{"formula": "RhSbSe4", "case": "As substituting for Se (next to 1 Rh and 2 Sb) in a sheet, 1 in 24", "xc": "r2SCAN", "cell length a [Å]": 3.719, "b-axis length [Å]": 6.496, "thickness between the outermost atoms [Å]": 3.101, "mean dopant–neighbour distance over the 3 closest atoms [Å]": 2.615, "areal strain based on area per atom [%]": -0.270}
{"formula": "BaAu3Bi3", "sg": "P63/m", "xc": "PBEsol", "cell length a [Å]": 9.623, "lattice constant c [Å]": 4.803, "volumetric mass density [g/cm^3]": 11.69, "mean NN distance [Å]": 2.935, "shortest interatomic distance d_min [Å]": 2.866}
{"formula": "Fe5Al3 intermetallic", "sg": "Im-3m, #229", "xc": "r2SCAN", "cell length a [Å]": 5.845}
{"formula": "lithium silver thallium chloride Li2AgTlCl6", "sg": "R3, #146", "case": "Sn dopant on a Tl site (Sn_Tl), 1 in 4", "xc": "r2SCAN", "cell length a [Å]": 6.565, "lattice constant c [Å]": 18.18, "mean dopant–neighbour distance over the 6 closest atoms [Å]": 2.466, "volume change per atom [%]": 1.314}